gamma-Sn₃N₄ / LDA / GH 116.0 GPa / Young's modulus (Voigt–Reuss–Hill average) 286.8 GPa / single-crystal elastic constant C11 284.7 GPa / single-crystal elastic constant C12 129.1 GPa / single-crystal elastic constant C44 151.6 GPa; vs lab value: shear modulus 64 GPa (γ, spinel, nanoindentation)
SnGeO₄ in Cmmm, No. 65, (001) biaxial strain, ε = +1% / PBE0@PBE / calculated lowest direct bandgap 3.377 eV